Calculated properties

According to r2SCAN with HSE06 band edges, substitutional Cl on the O site in LiTaO3 [No. 62] (site 8d at 0.2 0.6 0.71, in the growth that favours it most) (remark: further charges may be stable) has a formation energy with Fermi level at valence band top (charge +1) of -1.04 eV.

According to DFT-r2SCAN, the (100) surface of BaSc2Si3O10 [P21/m] (ending in 2 O over O) has a surface energy of 1.12 J/m2.

At the DFT-HSE06 level, substitutional As on the N site neighboring interstitial N in GaN shows a binding energy (positive if they attract) (As_N(0) + N_i(+1) → As_N–N_i(+1)) of -0.33 eV and a binding energy (positive if they attract) (As_N(0) + N_i(0) → As_N–N_i(0)) of -0.26 eV.

According to DFT-r2SCAN, the (001) face of Sc5SbSe5 [No. 12] (terminated by a half-occupied layer of Se, with Sc and Se beneath) has a surface energy of 0.74 J/m2.